Computed values

Compound & Space group & System & Theory & Remark & γ$_{surf}$ [J/m2] & expt. \\
\hline
GeI$_2$ & Fd$\bar{3}$m & (100) slab & r2SCAN & - & 0.1 & - \\
Fe$_6$ZnAlC$_2$ (iron zinc aluminum carbide) & R$\bar{3}$m & (11$\bar{2}$0) slab & r2SCAN & - & 2.3 & - \\
Zr$_{15}$N$_{16}$ (zirconium nitride) & Im$\bar{3}$m & (100) slab & r2SCAN & - & 1.5 & - \\
HfSn & P213 & (110) surface & PBEsol & - & 1.3 & - \\
NaCaSb & P4/nmm & (101) surface & r2SCAN & - & 0.5 & - \\
Cs$_4$Sb$_2$I$_3$Cl$_9$ & P4mm & (101) slab & r2SCAN & - & 0.1 & - \\
Co3NiAlSi3 & P1 & (10-1) surface, no spin & r2SCAN & - & 2.2 & - \\
Ni$_2$Si (nickel silicide) & Pnma & (210) slab, non-spin-polarized & r2SCAN & - & 1.9 & - \\
Fe$_2$Se$_3$ (iron selenide) & Pmmn & (110) slab & r2SCAN & - & 0.4 & - \\
CF-type CaAl$_2$O$_4$ & - & (110) slab & r2SCAN & - & 1.7 & - \\
Bi3Th4PaO15 & R3m & (10-11) surface & r2SCAN & - & 0.7 & - \\
wurtzite MgTe & P6$_3$mc & (21$\bar{3}$0) slab & r2SCAN+rVV10 & - & 0.4 & - \\
NaRaP (sodium radium phosphide) & P$\bar{6}$2m & (11$\bar{2}$1) slab & r2SCAN & may be polar & 0.6 & - \\
LiCaAs & Pnma & (111) surface & r2SCAN & - & 0.9 & - \\
hexagonal-diamond Ge & - & (11$\bar{2}$0) slab & r2SCAN & - & 1.0 & Ge (Fd-3m): surface energy = 1.06 J/m² ({111} implied) \\
CuMnVO$_4$ (copper manganese vanadium oxide) & Pnma & (301) slab & r2SCAN+U+rVV10 & perhaps lowered by a distortion & 0.7 & - \\